Calculated properties

[rev-vdW-DF2] SiH3SiH2 adsorbed on a (10-15) ruthenium surface already carrying 1.8 acetylacetonate groups per square nanometer, 1.69 nm² cell, acac: acetylacetonate (remark: an adsorbate has partly split; an adsorbed state may be short-lived): q_ads (Bader) = 0.48 e, ΔΦ (after minus before adsorption) = -0.13 eV, highest harmonic vibrational frequency of the adsorbate = 2116 cm⁻¹
[rev-vdW-DF2] bare wurtzite ZnO(10-10), ordered monolayer of the phosphonic acid C2H7O3P (R-PO(OH)2 → RPO3H* + H*, R = ethyl, H* on a surface anion) (remark: not checked against measurements; a small difference, which magnifies errors; at one density or more, protons moved, so the layer isn't quite the equation's product): differential reaction energy per molecule from 2.39 to 2.98 molecules/nm² (negative = favorable) = -3.4 eV
[r2SCAN+rVV10] HCl/β-Ga2O3(010) (reconstructed, initially bare, HCl coverage 10.2 nm⁻²), in-plane supercell area: 1.37 nm2 (remark: a rebuilt layer, which a real surface needn't reach): mean O–Ga back-bond length after modification, intact back bonds of surface O bonded to 1 added H = 1.910 angstrom
[binary-encounter-Bethe (BEB) theory on G0W0 levels//ωB97X-D3(BJ)] gaseous RuCpH, name: (cyclopentadienyl)hydridoruthenium (remark: not checked against measurements): total ionisation cross section σ_ion for 50 eV electrons = 19.3 Å², total ionisation cross section σ_ion for 70 eV electrons = 20.0 Å², total ionisation cross section σ_ion for 100 eV electrons = 19.3 Å², total ionisation cross section σ_ion for 200 eV electrons = 15.2 Å², total ionisation cross section σ_ion for 500 eV electrons = 8.91 Å², total ionisation cross section σ_ion for 1000 eV electrons = 5.40 Å²
[PBEsol ΔSCF on r2SCAN+rVV10 geometries] hydroxylated anatase TiO2(001), with 4.7 terminal OH per nm², Hf atom (bonded to 4 O, and to 2 O of the surface) of intact adsorbed Hf(OMe)4, coverage 0.78 per nm² (remark: its lab check passed, but had no case like this; the real surface's full reconstruction is left out; its calibration, in a metal, may not carry over; less sure for a transition metal in a compound): BE(Hf 4f7/2) relative to E_vac of the surface prior to adsorption (single-line experimental calibration) = 21.82 eV
[HSE06 ΔSCF on r2SCAN geometries] monoclinic hafnium(IV) oxide [P21/c, no. 14], carbon–titanium complex (CO–TiHf), charge +2, on the O site with 3 Hf at 2.04 to 2.14 Å, atom: C with 2 O at 1.48 to 1.50 Å, 1 Ti at 1.98 Å and 2 Hf at 2.40 to 2.76 Å, part of the defect (remark: such values missed their lab check): C 1s core-level shift with respect to the carbon interstitial in the +4 charge state = -6.14 eV
[transition-state theory on PBEsol with r2SCAN+rVV10's prefactor] Nb/Mo(110), single adatom at a close-packed step (remark: the same calculation in r2SCAN+rVV10 missed its lab check on barriers): hopping rate per path along the step edge, at its foot, at 25 °C = 660 s⁻¹, hopping rate per path along the step edge, at its foot, at 100 °C = 57000 s⁻¹, hopping rate per path along the step edge, at its foot, at 250 °C = 9.1e+06 s⁻¹, hopping rate per path along the step edge, at its foot, at 400 °C = 1.5e+08 s⁻¹
[ωB97M-V//ωB97X-D3(BJ)] gaseous Mn(OH)(Me-amd), name: (N,N'-dimethylacetamidinato)(hydroxo)manganese (remark: spin-contaminated): Mn 4s weight in the excess-electron MO of the relaxed anion = 46 %, Mn 3d weight in the excess-electron MO of the relaxed anion = 18 %, share of the attached electron's orbital in the relaxed anion not accounted for by the isolated atoms' occupied shells = 28 %, RMS radius of the excess-electron orbital in the relaxed anion = 2.9 angstrom
[PBE0-D3(BJ) on r2SCAN+rVV10 geometries] a-BN (sp²), reaction B-N + H2S → B-SH + H-N of one molecule with one B-N bond, bond selected as typical, B–N distance 1.42 Å, first shell of 3 N for the attacked B and 3 B for the leaving N, B–N–B angles involving the bond 102°, 115° (remark: the same calculation in r2SCAN+rVV10 missed its lab check on reaction energies; the glass is a bond-switching model; the attacked bond doesn't fully break): ΔEr with respect to the isolated gas molecule and the empty glass host (exothermic if < 0) = 0.55 eV
[r2SCAN+rVV10] crystalline GaF3 [R-3c], etch reaction GaF3(s) + 2 H2(g) → GaH2F(g) + 2 HF(g): overall ΔE per removed atom = 3.98 eV
[RPBE//r2SCAN+rVV10] α-Al2O3(0001) hydroxylated to 15.3 bridging OH/nm², reaction O-H* + TiI4 → O-TiI3* + HI (first ligand exchange), computational cell spanning 1.37 nm^2 (remark: r2SCAN+rVV10 missed its lab check on barriers; a higher saddle may lie on the way): ΔE‡, largest minimum-to-saddle rise = 1.15 eV, energy of the activated complex with the isolated reactants taken as zero = 1.48 eV, reverse barrier, largest rise from a minimum to a saddle = 1.02 eV, effective barrier with desorption included (largest climb from any state to a later one along the reaction path) = 1.48 eV
[r2SCAN with HSE06 band edges] cubic Ga7AlAs8 [F-43m, no. 216], phosphorus replacing aluminum (PAl), alloy with an ordered atomic arrangement: ZPL (e⁻ capture at q = +2) = 0.87 eV, relaxation energy for electron capture in charge state +2 = 0.20 eV, average vibrational quantum for electron capture by a centre of charge +2 = 22 meV, lower limit of the Huang-Rhys parameter for electron capture at q = +2 = 8.9, classical nonradiative multiphonon (NMP) barrier for electron capture in charge state +2 = 0.57 eV, PL band width W(300 K) for electron capture by the +2 state = 0.25 eV